Compound	Symmetry	Method	Result
Zr3Sc3Ru2Pd4	I4/mmm	r2SCAN	elastic constant C33 194.1 GPa; elastic constant C44 51.71 GPa; Poisson's ratio (Hill average) 0.348; longitudinal speed of sound in a polycrystal 5.114 km/s; transverse speed of sound in a polycrystal 2.468 km/s; elastic Debye temperature 316.6 K
Zn₂BC₂	I4/mmm, tetragonal	PBEsol	elastic constant C33 421.8 GPa; elastic constant C44 25.57 GPa; Poisson's ratio (Hill average) 0.369; longitudinal speed of sound in a polycrystal 6.059 km/s; transverse speed of sound in a polycrystal 2.763 km/s; elastic Debye temperature 424.9 K
TiW₃S₅Te₃	P3m1, trigonal	HSE06+D3(BJ)	elastic constant C33 95.36 GPa; elastic constant C44 27.36 GPa; Poisson's ratio (Hill average) 0.252
ZrTa₅Pt₂	P4̄m2, tetragonal	PBEsol	elastic constant C33 428.5 GPa; elastic constant C44 76.44 GPa; Poisson's ratio (Hill average) 0.299; longitudinal speed of sound in a polycrystal 4.699 km/s; transverse speed of sound in a polycrystal 2.516 km/s; elastic Debye temperature 323.5 K
TiTaZrAl₅	P4/mmm, tetragonal	PBEsol	elastic constant C33 225.7 GPa; elastic constant C44 98.36 GPa; Poisson's ratio (Hill average) 0.224; longitudinal speed of sound in a polycrystal 6.350 km/s; transverse speed of sound in a polycrystal 3.785 km/s; elastic Debye temperature 489.6 K
Ir₃Ga₂Al	P4/mmm, tetragonal	PBEsol	elastic constant C33 312.7 GPa; elastic constant C44 87.40 GPa; Poisson's ratio (Hill average) 0.363; longitudinal speed of sound in a polycrystal 4.776 km/s; transverse speed of sound in a polycrystal 2.217 km/s; elastic Debye temperature 311.2 K
NiAuAgIn2	P3m1	PBEsol	elastic constant C33 173.6 GPa; elastic constant C44 33.95 GPa; Poisson's ratio (Hill average) 0.389; longitudinal speed of sound in a polycrystal 3.618 km/s; transverse speed of sound in a polycrystal 1.544 km/s; elastic Debye temperature 196.1 K
LaAuSi	P6₃/mmc, hexagonal	PBEsol	elastic constant C33 105.8 GPa; elastic constant C44 43.09 GPa; Drude plasma energy (mean over directions) 2.359 eV; Drude plasma energy (in the basal plane) 2.740 eV; Drude plasma energy (along c) 1.298 eV; resistivity times mean free path, ρλ (mean over directions) 35.81 10⁻¹⁶ Ω m²